| Formula | Space group | Case | Theory | Remark | Result |
|---|---|---|---|---|---|
| ZrPt2Ga | P63/mmc | - | r2SCAN meta-GGA | - | near-Fermi-level density of states (DOS, window half-width ≈ 0.2 eV) 0.456 states/eV per atom |
| Sc<sub>2</sub>TeSe | R-3m | - | DFT (PBEsol) | - | near-Fermi-level density of states (DOS, window half-width ≈ 0.2 eV) 0.558 states/eV per atom; average electron speed at the Fermi level 3.343 10⁵ m/s; VRH shear modulus G 37.42 GPa; Hill-averaged Young's modulus 96.96 GPa; direction-averaged Drude plasma frequency 3.128 eV; ħω_p,ab 3.584 eV |
| Be<sub>2</sub>ScWS<sub>3</sub>O<sub>3</sub> | P1 | - | DFT (PBEsol) | doubtful: a missing or small moment may come from starting with too little spin, or none | near-Fermi-level density of states (DOS, window half-width ≈ 0.2 eV) 0.460 states/eV per atom |
| RuCuGa<sub>2</sub> | P4/mmm | - | DFT-LDA | - | near-Fermi-level density of states (DOS, window half-width ≈ 0.2 eV) 0.492 states/eV per atom; average electron speed at the Fermi level 5.349 10⁵ m/s |
| dicopper tin trisulfide | Imm2 | -1% biaxial strain in the (001) plane | rSCAN | - | near-Fermi-level density of states (DOS, window half-width ≈ 0.2 eV) 0.039 states/eV per atom |
| MgAuCuSn | F-43m | on the lattice of MgNiCuSn | r2SCAN meta-GGA | - | near-Fermi-level density of states (DOS, window half-width ≈ 0.2 eV) 0.206 states/eV per atom; average electron speed at the Fermi level 10.72 10⁵ m/s; direction-averaged Drude plasma frequency 6.544 eV; directionally averaged resistivity–mean free path product 13.47 10⁻¹⁶ Ω m² |
| nickel digermanide | Pnnm | on the lattice of PtGe2 | SG4 | - | near-Fermi-level density of states (DOS, window half-width ≈ 0.2 eV) 0.482 states/eV per atom |
| Mg4NbO5 | I4/m | - | LDA+SOC | - | near-Fermi-level density of states (DOS, window half-width ≈ 0.2 eV) 0.518 states/eV per atom |
| SrNi<sub>2</sub>Zn<sub>3</sub> | P6/mmm | - | WC | - | near-Fermi-level density of states (DOS, window half-width ≈ 0.2 eV) 0.528 states/eV per atom |
| Nb<sub>3</sub>Cu | Pm-3n | - | LAK | - | near-Fermi-level density of states (DOS, window half-width ≈ 0.2 eV) 1.308 states/eV per atom |
| HfMo2NbN4 | Pmm2 | - | HSE12+SOC | doubtful: the average over energy may be far from the value at the Fermi level itself, and can even change the other way | near-Fermi-level density of states (DOS, window half-width ≈ 0.2 eV) 0.212 states/eV per atom |
| TaMoS3Te | P3m1 | +2% biaxial strain in the (0001) plane | r²SCAN+SOC | doubtful: a missing or small moment may come from starting with too little spin, or none | near-Fermi-level density of states (DOS, window half-width ≈ 0.2 eV) 0.481 states/eV per atom; maximum site-projected spin moment 0.025 μB |